Cs2 F6 Hg1 Mg1 (space group #225) by PBEsol, at 300 K with vibrations => volume at 300 K with vibrations by PBEsol 16.86 Å³ per atom